Computed values

Task: estimate the vdW-DF result for NbVO5 (P21/m).
Answer: calculated E$_{gap}$ 1.95 eV

Q: What does HSE06 hybrid DFT give for a (100) slab of Ca1 Ga2 Ru1 (Pnma) (t$_{film}$ = 7.3 Å) (remark: doubtful)?
A: The EA is 4.06 eV.

Task: estimate the DFT (PBEsol) result for a (010) slab of Ge1 Ni1 Zr1 (Pnma) (t$_{film}$ = 7.7 Å).
Answer: surface formation energy 2.35 J m⁻²

Q: What does r2SCAN+D3(BJ) give for a (001) slab of F1 O1 V1 (P4$_1$2$_1$2) (t$_{film}$ = 12.1 Å)?
A: The surface formation energy is 1.70 J m⁻².

Task: estimate the DFT-LDA result for the neutral Se vacancy (VSe) (site 2 of 2) in Cs1 Rb1 Se4 Y2 (P$\bar{6}$m2) (32-atom supercell).
Answer: total magnetic moment per cell 0.000 Bohr magnetons and largest local spin magnetic moment μ$_{spin}$ 0.000 Bohr magnetons

Q: What does HSE06 hybrid DFT give for a slab cut parallel to the (11$\bar{2}$0) plane of Au1 Co1 In2 Sb2 (roughly 9 angstroms thick, using the ordered phase's crystallographic axes, outermost indium atoms replaced by silver)?
A: The net magnetic moment μ is 0.29 μ_B/atom.

Task: estimate the DFT (PBEsol) result for Eu2 Ge3 Si1 Zn4 (Amm2).
Answer: net magnetic moment μ 1.38 μ_B/atom

Q: What does DFT-LDA give for a slab cut parallel to the (10$\bar{1}$0) plane of In3 Ir2 Mg3 Pd1 (roughly 13 angstroms thick, using the ordered phase's crystallographic axes, outermost indium atoms replaced by gallium)?
A: The electron work function is 3.95 eV.

Q: What does DFT (PBEsol) give for the (100) surface of SmCoSb2 (P4/nmm) (4.3 Å film)?
A: The electron work function is 4.11 eV.

Task: estimate the PET-MAD-S 1.6 (machine-learned potential) result for Li2AgAsS4 (I-42m).
Answer: polycrystalline shear modulus in the Voigt-Reuss-Hill approximation 14.52 GPa, Hill Young's modulus E$_H$ 38.80 GPa, elastic stiffness coefficient c$_{11}$ 54.79 GPa, elastic stiffness coefficient c$_{12}$ 38.95 GPa, elastic stiffness coefficient c$_{13}$ 32.18 GPa and elastic stiffness coefficient c$_{33}$ 44.22 GPa

Q: What does HSE06 hybrid DFT give for a neutral B vacancy in PbB2ZrO6 (R-3) (30-atom cell)?
A: The average outward displacement of the defect's nearest neighbors is 0.387 angstrom and the max. displacement of host atoms is 0.590 angstrom.

Task: estimate the r2SCAN+SOC result for the (100) surface of Ta4Ga2N (Pbam) (7.2 Å film) (remark: doubtful: it includes the strain energy of another functional's geometry).
Answer: surface formation energy 2.56 J m⁻²

Q: What does HISS+SOC give for a two-dimensional crystal of Ag1 Au1 Cl4 (C2/c) (1 ML)?
A: The EA is 5.31 eV.

Q: What does PET-MAD-S 1.6 (machine-learned potential) give for CuPd7Ag10 (P-1) (close pair)?
A: The energy of the pair relative to the two isolated defects is 0.096 eV.

Task: estimate the r2SCAN meta-GGA result for neutral Ti on the Si site (TiSi) (next to 1 Ni, 3 Si and 3 Ti) in Co1 Ni2 Si10 Ti2 (R$\bar{3}$m) (45-atom supercell).
Answer: density of states within about 0.4 eV of the Fermi energy 0.313 states/eV per atom, degree of spin polarisation around E$_F$ -4.44 %, total magnetic moment per cell 3.21 Bohr magnetons and largest local spin magnetic moment μ$_{spin}$ 1.378 Bohr magnetons

Q: What does v2-sregTM give for substitutional Al on the Hg site (AlHg) (4-fold site) in Hg19 Rb5 (I4/m) (1 out of 19)?
A: The density of states within about 0.4 eV of the Fermi energy is 0.405 states/eV per atom.

Q: What does r2SCAN meta-GGA give for AgBC4P4 (P-43m) (remark: doubtful)?
A: The harmonic mean of the directional hole effective masses is 2.209 m_0.

Task: estimate the HSE06 hybrid DFT result for Rb2FeSe2O6 (R-3m).
Answer: calculated energy separation between the highest filled and lowest empty states 3.918 eV and largest local spin magnetic moment μ$_{spin}$ 3.659 Bohr magnetons

Task: estimate the r2SCAN meta-GGA result for a (10$\bar{1}$0) slab of rhombohedral NaN$_3$ (t$_{film}$ = 5.3 Å).
Answer: EA 1.95 eV

Q: What does r2SCAN meta-GGA give for the (010) surface of CoCu2Al (C2/m) (6.7 Å film)?
A: The electron work function is 4.22 eV.

Q: What does HSE06 hybrid DFT give for substitutional Ge on the Fe site (GeFe) in Heusler Co$_2$FeSi (1 out of 8)?
A: The density of states within about 0.4 eV of the Fermi energy is 0.114 states/eV per atom, the degree of spin polarisation around E$_F$ is 99.64 %, the total magnetic moment per cell is 44 Bohr magnetons and the largest local spin magnetic moment μ$_{spin}$ is 3.319 Bohr magnetons.

Task: estimate the r2SCAN meta-GGA result for the (110) surface of Sr2Ca2In2N (I41/amd) (9.1 Å film).
Answer: electron work function 2.53 eV

Q: What does DFT-LDA give for the neutral P vacancy (VP) (next to 2 Ga and 2 In) in As1 Ga3 In2 P4 (Cm) (30-atom host supercell, chemical potentials taken from the elemental phases) (remark: doubtful: it includes the strain energy of another functional's geometry)?
A: The E$_{form}$ is 3.02 eV.

Q: What does DFT (PBEsol) give for substitutional Si on the Ge site (SiGe) in Ge2 Ru2 Y1 (I4/mmm) (1 out of 10)?
A: The substitution energy is -0.69 eV.

Q: What does PET-OMat-S+D3(BJ) (machine-learned potential) give for Fe5 Ge2 Ru1 Si1 Ti3 (Cm)?
A: The atomic volume is 11.9 Å³/atom.

Q: What does r2SCAN meta-GGA give for In5 Sc4 Ti1 (P4/mmm)?
A: The length of lattice vector a is 3.147 angstrom, the c-axis lattice parameter is 21.77 angstrom, the D$_{calc}$ is 6.174 g/cm³, the average nearest-neighbor distance ⟨d$_{NN}$⟩ is 3.100 angstrom and the minimum nearest-neighbour distance is 3.010 angstrom.

Q: What does PET-OMat-S (machine-learned potential) give for Ag2ZnSiS4 (Pmn21)?
A: The B$_0$ is 59 GPa.

Task: estimate the r2SCAN meta-GGA result for substitutional Cd on the Cu site (CdCu) in Cu1 S4 Sn2 (I4$_1$/amd) (1 out of 4) (remark: doubtful: it includes the strain energy of another functional's geometry).
Answer: substitution energy 0.12 eV

Q: What does r2SCAN meta-GGA give for Zn substituting for Mg (site 3 of 3) in Mg5Y3 (Cmmm) (1 in 20)?
A: The substitution energy is -0.41 eV.

Task: estimate the mBEEF result for a (100) slab of I4 In2 Sr1 (C2/m) (t$_{film}$ = 12.2 Å).
Answer: EA 3.28 eV

Q: What does HSE06 hybrid DFT give for N1 Zr2 (P$\bar{3}$m1)?
A: The density of states within about 0.4 eV of the Fermi energy is 0.606 states/eV per atom.

Q: What does MACE-MPA-0 (machine-learned potential) give for Ga1 Ge1 Pt1 (F$\bar{4}$3m)?
A: The atomic volume is 18.2 Å³/atom.